Simulation summary

At the ωB97X-D3(BJ) level, gaseous VHEt3 (name: triethylhydridovanadium) shows a Hirshfeld charge of the vanadium atom of 0.38 e, a Hirshfeld atomic charge of the terminal H on the V centre of -0.16 e, a least positive Hirshfeld charge on one ethyl ligand of -0.10 e, a most positive Hirshfeld charge on one ethyl ligand of -0.07 e, a net Hirshfeld spin population at the V site of 1.04 and a Hirshfeld spin population ρ_spin of the single-atom H substituent on the central V of -0.01.